According to PBEsol, Cu2B2S3Se (Pc, No. 7) (-1.5% uniaxial strain along [100]) has a computed energy band gap of 1.37 eV.